Compound; System; Functional; Remark; Result
Q³ α-cristobalite SiO2(101) surface (4.9 SiOH nm⁻²); band of the Si-O stretch of OH bonded to Si (one mode per cell) at the reacting site after the step O-H* + RuCp2 → O-Ru(C5H5)* + CpH, cell area 1.6 nm²; PBEsol; the product may have lower forms; mean length of the stretching bonds 1.638 Å
(0001) face of beta-Si3N4 carrying 6.0 NH2 sites and 6.0 NH sites per nm²; "band of the Si-N stretch of NH2 bonded to Si (mixed with the antisymmetric Si-N stretch of NH bonded to two Si; 3 modes per cell) at the reacting site after the step N-H* + N-Hf(NH2)3* → (N)2Hf(NH2)2* + NH3 (earlier: HfCl4 binds at N-H and loses Cl as HCl, then NH3 replaces the grafted group's Cl with NH2, releasing HCl (three times)), cell area 1.5 nm²"; PBEsol; the product may have lower forms; mean length of the stretching bonds 1.723 Å
bare monoclinic HfO2(-111); band of the symmetric Hf-O stretch of O bonded to two Hf (one mode per cell) at the reacting site after the step HfCl3* → HfCl2* + Cl* (earlier: HfCl4 dissociates at its bond to Cl), 1.3 nm² cell; PBEsol; the product may have lower forms; mean length of the stretching bonds 1.963 Å
amorphous InGaZnO4 with 6.9 OH/nm²; "band of the Ga-O stretch of OH bonded to Ga (mixed with the motion of the slab's own bonds; the higher in wavenumber of 2 such; one mode per cell) at the reacting site after the step O-H* + AlMe3 → O-AlMe2* + CH4, cell area 1.2 nm²"; r2SCAN+rVV10; "one small patch, and a learned potential made the glass; the product may have lower forms"; "mean length of the stretching bonds 1.792 Å; Cartesian force constant between the bond's two atoms (along the bond) 19.5 eV/Å²; share of the named motion in the band 62 %"
bare ruthenium (0001) substrate; band of the antisymmetric Mo-Cl stretch of Cl bonded to Mo and Ru (one mode per cell) at the reacting site after the step MoCl3* → MoCl2* + Cl* (earlier: MoCl5 dissociates at its bond to Cl, then the fragment gives Cl to the face), cell area 1.0 nm²; r2SCAN+rVV10; "other bonds also changed, which the equation doesn't show; the product may have lower forms"; "mean length of the stretching bonds 2.350 Å; Cartesian force constant between the bond's two atoms (along the bond) 8.5 eV/Å²"
Si(100)-(2×1)-H phase with all dimers doubly occupied as H–Si–Si–H; "band of the C-N stretch of N bonded to C and Mo (mixed with the rock of CH3 bonded to C; skeletal bend at C bonded to three C and N; the 2nd highest in wavenumber of 3 such; one mode per cell) at the reacting site after the step Si-H* + Mo(NtBu)2(NMe2)2 → Si-Mo(NtBu)2(NMe2)* + HNMe2, cell area 1.2 nm²"; r2SCAN+rVV10; the product may have lower forms; "mean length of the stretching bonds 1.447 Å; Cartesian force constant between the bond's two atoms (along the bond) 14.9 eV/Å²; share of the named motion in the band 39 %"